{"compound": "Mg6PtIn3", "space_group": "Pnnm", "method": "r2SCAN meta-GGA", "nearest neighbours (Mg–Pt) [Å]": 2.64, "nearest neighbours (Mg–In) [Å]": 2.88}
{"compound": "Ce4SnSe3", "space_group": "I4/mmm", "method": "r²SCAN+rVV10", "nearest neighbours (Ce–Se) [Å]": 3.01, "nearest neighbours (Ce–Sn) [Å]": 3.07}
{"compound": "TaNb2Ru", "space_group": "F-43m", "method": "r2SCAN meta-GGA", "nearest neighbours (Nb–Nb) [Å]": 2.78, "nearest neighbours (Nb–Ru) [Å]": 2.78, "nearest neighbours (Ta–Nb) [Å]": 2.78}
{"compound": "Sc2Mg3Al3", "space_group": "Pm", "method": "r2SCAN meta-GGA", "nearest neighbours (Mg–Al) [Å]": 2.93, "nearest neighbours (Mg–Mg) [Å]": 2.95, "nearest neighbours (Sc–Al) [Å]": 2.95}